Zr$_{3}$S (P6$_{3}$22) by DFT (LDA) => ΔE$_{f}$ -0.92 eV/atom
Sr2CaTi3O9 (P4/mmm) by SevenNet-l3i5 (machine-learned potential) => ΔE$_{f}$ -3.12 eV/atom
Mo$_{2}$Ir$_{2}$NiSi$_{4}$ (P3m1) by DFT-PBE (remark: doubtful: it includes the strain energy of another functional's geometry) => ΔE$_{f}$ -0.18 eV/atom
Al$_{2}$SeS (R3m) by PET-OMAD-S+D3(BJ) (machine-learned potential) => ΔE$_{f}$ -0.74 eV/atom
NiCoC₂O₆ (R-3) by DFT-PBE (remark: doubtful: it includes the strain energy of another functional's geometry) => ΔE$_{f}$ -1.08 eV/atom
PbSiC$_{2}$ (Pmm2) by PET-MAD-S 1.6 (machine-learned potential) (remark: doubtful: it includes the strain energy of another functional's geometry) => ΔE$_{f}$ 0.90 eV/atom
Ga5AlSbAs5 (Pm) by PET-OMat-S (machine-learned potential) => ΔE$_{f}$ -0.30 eV/atom
NbWTe₄, 2D form by RPBE (remark: doubtful: it includes the strain energy of another functional's geometry) => ΔE$_{f}$ -0.21 eV/atom
KInCu$_{2}$O$_{4}$ (Amm2) by revTPSS (remark: doubtful: it includes the strain energy of another functional's geometry) => ΔE$_{f}$ -0.75 eV/atom
TlGaBi$_{2}$ (P4/mmm) by PET-OMat-S (machine-learned potential) => ΔE$_{f}$ 0.07 eV/atom
Ta₂NbMoP₄ (Pmm2) by PET-OMAD-S (machine-learned potential) => ΔE$_{f}$ -0.97 eV/atom
CuAlW$_{2}$O$_{8}$ (P2) by DFT-PBE => ΔE$_{f}$ -2.04 eV/atom